Simulation summary

DFT-r2SCAN run on NaLi3N4 (space group Pmmm), no spin finished: E_form = -0.3 eV/atom
r2SCAN+U run on MnVF4 (space group Cmmm, #65) finished: E_form = -3.0 eV/atom
DFT-PBE run on Ba3SeCl4 (space group I4/mcm, #140) finished: E_form = -2.4 eV/atom
r2SCAN+rVV10 run on KRuS2 (space group C2/c, #15) finished: E_form = -0.8 eV/atom
DFT-r2SCAN run on Tl2SrMoO5 (space group I4mm, #107) finished: E_form = -1.9 eV/atom
r2SCAN+rVV10 run on Li2CuVS4 (space group P-42m) finished: E_form = -1.0 eV/atom
r2SCAN+rVV10 run on Cu3PS4 (space group P6_3mc, #186) finished: E_form = -0.4 eV/atom
DFT-r2SCAN run on Li2BaCdAs2 (space group Pmc21) finished: E_form = -0.9 eV/atom